DFT results

* CdTe (space group R3m): DFT-HSE06 calculated minimum direct energy gap 1.531 eV, Hill shear modulus 14.56 GPa, VRH-averaged elastic modulus E 38.89 GPa, C11 60.38 GPa, C12 31.61 GPa, C13 25.69 GPa [expt.: CdTe (F-43m): shear modulus 13.9 GPa (polycrystal), Young's modulus 38.4 GPa; CdTe (sphalerite, F-43m): band gap 1.5 eV (at Γ)]